Simulation summary

Q: What does DFT-PBEsol give for Ba2In6Sn (P-3m1) (remark: without LO-TO splitting)?
A: The highest zone-center phonon frequency is 139 cm-1.

Task: estimate the HLE16 result for P_S in monoclinic Cu2Al2STe3 (C2, no. 5) (1 in 4).
Answer: computed widest gap near the Fermi level 1.907 eV and computed gap between filled and empty levels 0.000 eV

Task: estimate the DFT-r2SCAN result for Pt substituting for Fe in FeSi (Pm-3m) (1 in 16).
Answer: density of states within about 0.4 eV of the Fermi level 0.385 states/eV per atom, spin polarisation near the Fermi level 19.79 %, net spin moment of the cell 1.531 μB and largest spin moment on one atom 1.209 μB

Q: What does MVS give for the (100) tetragonal Pd2Au2Bi surface (P4/mbm, no. 127) (14.5 Å film)?
A: The work function is 4.65 eV.

Task: estimate the PET-OMAD-S+D3(BJ) (machine-learned potential) result for Pb_Ga (site 1 of 3) in monoclinic In3Ga3Al2Sb8 (Cm, no. 8) (1 in 9).
Answer: substitution energy 0.89 eV

Task: estimate the HISS result for the (010) monoclinic Bi3AsSe2 surface (C2/c, no. 15) (13.8 Å film).
Answer: computed band gap 0.00 eV

Q: What does sX-LDA give for a two-dimensional structure of monoclinic RhGaSe3 (P21/m, no. 11) (3 layers)?
A: The electron affinity is 4.74 eV.

Task: estimate the DFT-PBEsol result for the (001) surface of SrReO3 (C2/m) (12.5 Å film).
Answer: work function 3.53 eV

Q: What does r²SCAN+SOC give for the (010) orthorhombic HfMoN2 surface (Pnma, no. 62) (7.5 Å film)?
A: The density of states within about 0.2 eV of the Fermi level is 0.364 states/eV per atom.

Task: estimate the DFT-HSE06 result for Sc substituting for Nb in NbMo7 (R-3m) (1 in 4).
Answer: density of states within about 0.4 eV of the Fermi level 0.398 states/eV per atom

Q: What does DFT-PBEsol give for the (11-20) trigonal Y3PS2 surface (P-3m1, no. 164) (5.8 Å film)?
A: The surface energy is 1.36 J/m2.

Task: estimate the DFT-r2SCAN result for triclinic InNH5OF4 (P-1, no. 2).
Answer: computed widest gap near the Fermi level 5.742 eV and computed gap between filled and empty levels 5.742 eV

Task: estimate the DFT (LDA) result for ScZrFeSiGe (Cm) (remark: doubtful: it includes the strain energy of another functional's geometry).
Answer: energy of mixing from ScZrFeGe2 and ScZrFeSi2 in the C2/m structure 0.491 meV/atom

Q: What does HSE06+D3 give for a sheet of Mg2BrI3 (Pm) (3 layers)?
A: The computed band gap is 4.59 eV.

Q: What does DFT-PBEsol give for the (001) α-AgVO3 surface (C2/c, no. 15) (7.9 Å film)?
A: The surface energy is 0.40 J/m2.

Q: What does DFT-r2SCAN give for Pt substituting for Ir in Mg5IrPd4 (P4/mmm) (1 in 4)?
A: The density of states within about 0.4 eV of the Fermi level is 0.271 states/eV per atom.

Task: estimate the r²SCAN+SOC result for Vac_Sn^{0} in tetragonal Sr3Ru4Sn4 (I-42m, no. 121) (33-atom cell).
Answer: density of states within about 0.4 eV of the Fermi level 0.681 states/eV per atom

Task: estimate the DFT-PBEsol result for Vac_Al^{0} (next to 2 P and 2 Sb) in orthorhombic Al3P2Sb (Imm2, no. 44) (54-atom cell, from the pure elements).
Answer: formation energy 2.64 eV

Task: estimate the N12 result for the (100) monoclinic Pt7Sn3 surface (C2/m, no. 12) (15.2 Å film).
Answer: work function 4.15 eV

Q: What does DFT-HSE06 give for the (100) orthorhombic AuAl surface (Pnma, no. 62) (15.5 Å film)?
A: The computed band gap is 0.00 eV.
Experiment gives bulk AuAl (phase not stated) a band gap of 0 eV (metallic, no gap).

Task: estimate the DFT-HSE06 result for Ge_Ni in ilmenite-type NiTiO3 (1 in 8) (remark: not the ground state; doubtful: it includes the strain energy of another functional's geometry).
Answer: substitution energy 3.04 eV

Q: What does DFT-PBEsol give for the (100) tetragonal CaNiCN surface (P4/nmm, no. 129) (8.6 Å film)?
A: The density of states within about 0.2 eV of the Fermi level is 0.448 states/eV per atom.

Task: estimate the DFT (LDA) result for the (11-20) rhombohedral K4CdBi2 surface (R-3m, no. 166) (12.2 Å film) (remark: doubtful: it includes the strain energy of another functional's geometry).
Answer: surface energy 0.25 J/m2

Q: What does DFT-r2SCAN give for In substituting for Bi in Ca4Bi2Sb (I-42d) (1 in 8) (remark: doubtful: the result may have an error that comes from the set-up or the analysis)?
A: The mean distance from the doped site to its 8 nearest neighbours is 3.485 Å.